DFT results

Task: estimate the HSE06 result for the amorphous Al2O3/bixbyite In2O3(001) interface with one nearby O atom replaced by N (site in bixbyite In2O3, depth 0.1 Å, origin at interface 1) (remark: one site in one model; includes a wider rearrangement of the stack; this method missed its lab check).
Answer: transition level above valence band of bixbyite In2O3 (+3/+2) 1.45 eV, transition level above valence band of bixbyite In2O3 (+3/0) 1.52 eV and transition level above valence band of bixbyite In2O3 (+2/0) 1.55 eV

Q: What does detailed balance with unit sticking on r²SCAN+rVV10//rev-vdW-DF2 give for the TaCl4 adsorbate on an ε-TaN(10-11) slab with N termination (remark: the same calculation in rev-vdW-DF2 missed its lab check on binding energies)?
A: The log10 of the desorption rate constant in s⁻¹ (200 °C) is -38.2, the log10 of the desorption rate constant in s⁻¹ (300 °C) is -28.4 and the log10 of the desorption rate constant in s⁻¹ (400 °C) is -21.5.

Task: estimate the PBEsol on r²SCAN+rVV10 geometries result for a short-circuited metal-ferroelectric-metal capacitor of P4mm PbZr0.5Ti0.5O3(001) with VO2-terminated SrVO3(001) as the metal (17 cation planes thick, ending in PbO, ordered alloy, cubic perovskite SrVO3 strained to fit the film, abrupt single-domain model) (remark: the same calculation in r2SCAN+rVV10 missed its lab check; sensitive to spin; a band edge is near the Fermi level in r2SCAN+rVV10, so carriers may spill into the film; includes any change in the interface's bonding).
Answer: change in the electron barrier on polarization switching (pointing away from the electrode minus toward it) 1.08 eV

Q: What does HISS give for Os incorporated on the Zr sublattice in monoclinic zirconia (P2_1/c) (μ_tot(q = -1) = 1 μB, μ_tot(q = -2) = 0 μB) (remark: such values missed their lab check)?
A: The relaxation energy (charge -1, from the geometry of charge -2) is 1.23 eV, the Huang Rhys factor (charge -1, from the geometry of charge -2) is 35, the effective phonon energy (charge -1, along the -1/-2 configuration coordinate) is 30 meV, the relaxation energy (charge -2, from the geometry of charge -1) is 0.99 eV, the Huang Rhys factor (charge -2, from the geometry of charge -1) is 32 and the effective phonon energy (charge -2, along the -1/-2 configuration coordinate) is 25 meV.

Task: estimate the r²SCAN on r²SCAN+rVV10 geometries result for intact adsorbed PH3 on SiO2 (amorphous, dried, strained and exposed Si, free OH: 1.4/nm²) (adsorption density 0.69 nm⁻²) (remark: one small patch, and a learned potential made the glass; the surface is metastable, as it has a lower form).
Answer: shift of the vacuum level by the adsorbate (relative to the adsorbate-free surface) -0.91 eV

Task: estimate the PBEsol result for Cu substitution for Ni at the coincidence-lattice interface between NiAl(110) and O-terminated α-quartz SiO2(0001) (1 solute per 1.74 nm², 15:8 surface unit cell match, twist angle 30°, SiO2 strain 2.9% and 0.8%) (remark: not checked against measurements; an idealized interface, with no sites tried inside the SiO2; the partner has distorted).
Answer: segregation energy from a substitutional site in bulk NiAl (negative if bound) (most stable site) -0.87 eV

Q: What does optB86b-vdW on r²SCAN geometries give for Cu incorporated on the N sublattice in Ta2N (ditantalum nitride) (P-31m) (most stable of the symmetry-inequivalent sites, chemical-potential limits from the pure elements or the onset of spontaneous vacancies, other compounds neglected) (remark: not checked against measurements)?
A: The solution energy (Ta-rich, Cu from bulk Cu) is 3.29 eV and the solution energy (N-rich, Cu from bulk Cu) is 6.38 eV.

Q: What does r²SCAN+rVV10 give for an R-stacked bilayer of trigonal prismatic WSe2 with the top-layer anions directly above the bottom-layer metal atoms (strain: +1% biaxial, stacking order: bottom → top, anions: uppercase) (remark: not checked against measurements)?
A: The interlayer spacing between the facing atomic planes is 3.269 Å, the electrostatic potential step (vacuum above minus below) is -50.5 mV, the interlayer shear mode of rigid layers is 14.0 cm-1, the interlayer breathing mode of rigid layers is 24.6 cm-1, the splitting of the top two valence bands at K is 57 meV and the mean electrostatic potential at the upper layer's atoms minus the lower's is -49.4 mV.

Q: What does r²SCAN with half a core hole give for an O atom (neighbours Ga at 1.83 Å (which has 4 O), In at 2.10 Å (5 O), In at 2.14 Å (5 O)) in amorphous In-Ga-Zn oxide (In:Ga:Zn = 4:1:1) (defect-free, quenched sample 2, 1 eV broadening, energy scale calibrated to ZnO's measured peak) (remark: such values missed their lab check; a learned potential made the glass)?
A: The onset of the O K-edge absorption (where the cross-section reaches 0.25 Mb) is 531.82 eV, the centroid of the O K-edge absorption (over 528 to 548 eV) is 538.74 eV, the peak energy of the O K-edge absorption (1st of 2 peaks) is 533.3 eV and the peak energy of the O K-edge absorption (2nd of 2 peaks) is 537.9 eV.

Task: estimate the HSE06 result for N incorporated on the O sublattice in theta-alumina (charge +2, spin 1/2, on the O site with 3 Al at a mean 1.83 Å, about C1 symmetry, nucleus: Al with 4 O at 1.72 to 1.85 Å, 2.7 Å from the atom with the most spin) (remark: the isotropic part lacks core polarization).
Answer: isotropic ²⁷Al hyperfine coupling a -4.14 MHz and axial ²⁷Al hyperfine coupling b (A∥ = a + 2b) 0.98 MHz

Task: estimate the r²SCAN+rVV10//rev-vdW-DF2 result for the transfer of one nitrogen atom from adsorbed MoNCl to the Mo/N-terminated β-Mo2N(001) surface to leave adsorbed MoCl (remark: the same calculation in rev-vdW-DF2 missed its lab check; the surface itself rearranges).
Answer: activation barrier from the adsorbed reactant 0.98 eV

Q: What does HSE06 on r²SCAN geometries give for an O atom (neighbours Ga at 1.87 Å (which has 3 O), Zn at 2.06 Å (4 O), In at 2.17 Å (5 O), Zn at 2.24 Å (4 O); 3.23 Å from the defect) at an O vacancy (charge +1; the missing O was bonded to 2 Ga and 1 Zn; nearest metals Ga at 1.6 Å, Zn at 2.2 Å, Ga at 2.7 Å, Zn at 2.9 Å and Ga at 3.4 Å) in In-Ga-Zn oxide (amorphous, 2:1:2 metal atomic ratio) (remark: a learned potential made the glass; this form is never the stable one in HSE06)?
A: The net s spin on the atom (in its PAW sphere) is 0.004 electrons and the net p spin on the atom (in its PAW sphere) is 0.048 electrons.